Simulation summary

formula	theory	shortest distance across [Å]	interface dipole [eV]
Nb(100) on top of BiGaO3(001)	r2SCAN+rVV10	1.99	-1.04